Computed values

cluster of 4 Al atoms on bare CoSi2(111) ending in Si-Co-Si, lowest-energy 2D structure, lying flat
functional: r2SCAN+rVV10
remark: the flat form isn't level
min. d(Al–Al), intracluster: 2.57 angstrom
d_min(Si_surf): 2.45 angstrom
cluster charge by Bader (QTAIM) partitioning: 4.02 e
net spin magnetization of the cluster by Hirshfeld partitioning: 0.0 Bohr magnetons
energy to detach the cluster from the support with its shape held frozen (positive if bound): 11.80 eV